Crystal	Space group	System	Theory	Remark	Result
H at an interstitial site near the interface between (001)-oriented silicon and its SiO2 overlayer in model 2	-	distance to interface 1 = 5.3 Å, in a-SiO2, CN(O) = 1 at q = +1, CN(Si) = 1 at q = -1	r2SCAN	one site in one model; shallow levels aren't counted; its depth differs with its charge	q(EF = E_VBM), Si 1 e; most stable charge state for a Fermi level at the Si conduction-band edge -1 e
H-covered Ge(001)-2×1	-	reaction GeH2(g) + H* → GeH3* (insertion in a surface bond) at a surface Ge atom, 2.56 nm² cell	HSE06-D3(BJ)//r²SCAN+rVV10	not checked against measurements	ΔE_ads before reaction (negative if bound) -1.12 eV; product energy referenced to the separated reactants -2.44 eV
the gas-phase dissociative electron attachment e⁻ + CFBrI2 → CFBrI + I⁻	-	-	CCSD(T)//ωB97X-D3(BJ)	not checked against measurements	thermochemical threshold at 0 K -1.12 eV
ZnInGaO4	R3m	interstitial Ti, in the growth that favours it most, with chemical potentials relative to the elements of -3.92 eV for Ti	r²SCAN with HSE06 band edges	a lower state may be missing; an unsure finite-size correction; the guest may have taken a host atom's site; not checked against measurements	midgap formation energy -1.03 eV
(Mg, Ge)-codoped w-AlN with Mg on 25% and Ge on 25% of cation sites	-	zero stress, one Al24Mg12Ge12N48 special quasirandom structure (SQS)	r2SCAN	-	low-frequency dielectric constant for E ⊥ c, clamped cell 8.54; static dielectric tensor component ε33 at fixed strain 9.68
isolated slab with 6 metal-atom layers built from bulk ferroelectric Pca21 HfO2 in the (100) orientation	-	polar axis c, 1×2 cell, bare, doped with 1 Al for Hf and 1 interstitial H per 51 Å² cell, dopants in the second cation layer	one-shot HSE06 on r²SCAN+rVV10 orbitals and geometries	not checked against measurements; includes a lasting rearrangement of the host	dissolution energy of aluminium from α-alumina and H2O, with monoclinic HfO2 as by-product -0.301 eV per Al
the reaction CH3CN* → CH2CN* + H* on Al/Co-terminated CoAl(110)	-	-	harmonic transition-state theory on r²SCAN+rVV10//rev-vdW-DF2	the same calculation in rev-vdW-DF2 missed its lab check on barriers; the slab's lower magnetic state isn't used	log10 of the forward rate constant in s⁻¹ at 200 °C -1.7; log10 of the forward rate constant in s⁻¹ at 300 °C 0.8; log10 of the forward rate constant in s⁻¹ at 400 °C 2.6; common logarithm of the rate constant of the back reaction in s⁻¹ per site, at 300 °C and unit coverages 3.6; log10 γ at 300 °C, γ = reaction probability per gas-surface collision 0.0
dissociation of adsorbed MoO2Br2 into adsorbed MoO2Br and Br on H-precovered Mo(110) (10.7 H atoms per nm²)	-	periodic surface cell of 1.12 square nanometres	r²SCAN+rVV10//rev-vdW-DF2	the same calculation in rev-vdW-DF2 missed its lab check on clean surfaces' barriers; it may split as it lands; the layer rearranges into a higher form than its reference, and a lower one may exist	barrier height from the adsorbed reactant to the transition state 0.22 eV
TiSi2	Cmcm	interstitial F, under 1 bar of F2, if no compound forms	RPBE on rescaled r²SCAN geometries	not checked against measurements	log10 of the fluorine solubility (atoms per host atom) at 100 °C -14.9; log10 of the fluorine solubility (atoms per host atom) at 400 °C -10.2; log10 of the fluorine solubility (atoms per host atom) at 800 °C -7.9
amorphous In-Ga-Zn oxide (In:Ga:Zn = 1:3:2)	-	Zn atom (bonded to 4 O; 3.35 Å from the defect) at an O vacancy (charge +2; the missing O was bonded to 1 In and 2 Ga; nearest metals Ga at 2.2 Å, In at 2.6 Å, Ga at 3.0 Å, Zn at 3.4 Å and In at 3.5 Å)	HSE06 on r²SCAN geometries	such values missed their lab check; a learned potential made the glass; includes a lasting rearrangement of the glass	nuclear quadrupole coupling constant C_Q of ⁶⁷Zn 19.5 MHz
surface-bound CH3CC on IrSi (011) in the b < a < c axis setting, Si-terminated	-	-	RPBE//rev-vdW-DF2	the same calculation in rev-vdW-DF2 missed its lab check	E_f (vs. CH4(g), H2(g)) 4.41 eV
the coincidence interface of B20 CoSi(001) with O-terminated α-quartz SiO2(0001)	-	matched at 8:7 surface cells, rotated by 0°, SiO2 strained by 2.9% and 1.8%	r2SCAN	not checked against measurements; an idealized interface; a lower structure may exist; the partner has distorted; the bare oxygen-rich face may have a lower form; the interface was relaxed in a higher electronic state; its electronic or magnetic state is unsure	work of separation between the interfacial CoSi layer and the rest of the CoSi 3.19 J/m²
solid Nb(C2H6Se)Cl5 (C2H6Se has SMILES C[Se]C)	-	molecular crystal, space group Cmc21, 2 formula units per primitive cell	rev-vdW-DF2	this method missed its lab check on differences between like compounds; this functional's sublimation energies depend on the pseudopotentials	sublimation energy at 0 K without ZPE 101.2 kJ mol⁻¹; ΔH_subl at T = 298 K 96.5 kJ mol⁻¹; static sublimation energy without molecular relaxation 103.5 kJ mol⁻¹; ΔE_relax (isolated molecule, crystal geometry → optimized geometry) -2.3 kJ mol⁻¹
monoclinic hafnium(IV) oxide	P21/c	Hf-site W (WHf), spin magnetic moments of 2 and 1 μB in charge states -2 and -3, respectively, metastable in charge state -2	r2SCAN	one charge is never the lowest (negative U); the same atoms are lower as another defect; the carrier changes its orbital on the way; one vibration describes it poorly; such barriers missed their lab check, and real ones can be far lower	height of the crossing point above the initial-state minimum in the configuration coordinate diagram, electron capture at q = -2 0.41 eV
gaseous TaF5(CO)	-	name: carbonylpentafluorotantalum	ωB97X-D3(BJ)	-	maximum F–Ta–F valence angle 158 deg
isolated system of one neutral neon atom and one neutral sodium atom	-	state: lowest found, energy reference: free atoms	scalar-relativistic Hartree-Fock	not checked against measurements	interatomic potential at 0.8 Å 85.08 eV; interatomic potential at 0.9 Å 58.06 eV; interatomic potential at 1 Å 35.67 eV; interatomic potential at 1.1 Å 21.81 eV; interatomic potential at 1.2 Å 13.38 eV; interatomic potential at 1.3 Å 8.252 eV
CH3NH2 on Co/Si-terminated CoSi(100)	-	-	detailed balance with unit sticking on rev-vdW-DF2	this method missed its lab check on binding energies	log10(kd/s⁻¹) for desorption at 200 °C 2.4; log10(kd/s⁻¹) for desorption at 300 °C 4.9; log10(kd/s⁻¹) for desorption at 400 °C 6.6
180° ferroelectric domain wall lying in the (31-40) plane of wurtzite InN	-	IDB*, kink density 1 per 3.5 cells, wall displacement via kink migration, εxx = εyy = -2% with z along the polar axis	r2SCAN	not checked against measurements; one structure has almost no gap	γDW 258.7 mJ/m²; domain-wall motion barrier per unit wall area 123.8 mJ/m²
gas-phase dissociative electron attachment e⁻ + AuMe(CO) → Au(CO) + CH3⁻	-	-	ωB97M-V//ωB97X-D3(BJ)	not checked against measurements	thermochemical threshold at 0 K 3.44 eV
ZnO (zinc monoxide)	-	Si–Na complex (SiZn–NaZn), charge state +1	r2SCAN	such values missed their lab check	initial-state O 1s core-level binding energy shift relative to the pristine crystal for an atom 3.6 Å from the defect center (higher value of 2 inequivalent site types at that distance) 0.40 eV
zincblende Si0.5Ge0.5	F-43m	vacancy–B complex (VSi–BSi), an ordered alloy, charge -1, Cs symmetry, local vibrational mode: the 2nd highest of 3	r2SCAN	another spin is lower in r2SCAN	fraction of the mode's kinetic energy localized on the defect's B atom 0.93; kinetic energy fraction of the mode localized on the larger contributor of the 2 Ge neighbors at 2.15 Å from the defect B 0.03; mode KE fraction on one Ge at 2.15 Å from defect B (lower of 2 values) 0.03; angle between ⟨110⟩ and the displacement of the defect B atom 0 deg
reaction Ru(acac)2(CO)2* → Ru(acac)2(CO)* + CO* on Ru(0001) precovered with 5.0 H per nm²	-	1.59 nm² cell, acac: acetylacetonate	RPBE//rev-vdW-DF2	the search may have missed a lower arrangement of the layer	TS energy shift, covered minus clean surface, gas-referenced 0.22 eV
the reaction Zn(C2H5)2(g) + 1/2 [RhCl(CO)2]2(g) → Rh(s) + Zn(C2H5)Cl(g) + 1/2 C2H4(g) + 1/2 C2H6(g) + 2 CO(g)	-	-	ωB97M-V with measured sublimation enthalpies	this method missed its lab check	change in enthalpy on reaction, ΔH, at 298 K -0.49 eV
free-standing 2H-WSe2 monolayer with Au at the W site	-	-	HSE06	such values missed their lab check	(+1/0) thermodynamic transition level above the valence band edge 0.44 eV; (+1/0) thermodynamic transition level below the conduction band edge 1.64 eV; CTL (+1/0) w.r.t. vacuum -5.04 eV; (0/-1) thermodynamic transition level above the valence band edge 1.36 eV; (0/-1) thermodynamic transition level below the conduction band edge 0.72 eV; CTL (0/-1) w.r.t. vacuum -4.11 eV